{"compound": "Eu2AsI", "space_group": "R-3m", "method": "DFT-r2SCAN", "heat of formation [eV atom⁻¹]": -1.67}
{"compound": "Ni2Cs3I7", "space_group": "#8", "method": "r2SCAN+rVV10", "heat of formation [eV atom⁻¹]": -0.95}
{"compound": "Pb2Tl5Pd", "space_group": "#87", "method": "DFT-r2SCAN", "heat of formation [eV atom⁻¹]": -0.05}
{"compound": "PtNi2Mn3As3", "space_group": "#119", "method": "DFT-r2SCAN", "heat of formation [eV atom⁻¹]": -0.44}
{"compound": "MnGeO4", "space_group": "#65", "method": "r2SCAN+U", "heat of formation [eV atom⁻¹]": -1.88}
{"compound": "PdPbF6", "space_group": "#148", "method": "DFT-PBEsol", "heat of formation [eV atom⁻¹]": -1.73}
{"compound": "Th3SnSe7", "space_group": "Pm", "method": "r2SCAN+rVV10", "heat of formation [eV atom⁻¹]": -1.67}
{"compound": "HgSrF4", "space_group": "#26", "method": "r2SCAN+rVV10", "heat of formation [eV atom⁻¹]": -2.96}
{"compound": "Cs2C7N10", "space_group": "P1", "method": "r2SCAN+rVV10", "heat of formation [eV atom⁻¹]": -0.14}
{"compound": "NbBaKSe4", "space_group": "#11", "system": "NSP calculation", "method": "DFT-PBE", "heat of formation [eV atom⁻¹]": -1.29}
{"compound": "Mn2CoGa", "space_group": "R-3m", "method": "DFT-r2SCAN", "heat of formation [eV atom⁻¹]": -0.16}
{"compound": "WMnSr2O6", "space_group": "#14", "method": "DFT-PBEsol", "heat of formation [eV atom⁻¹]": -2.52}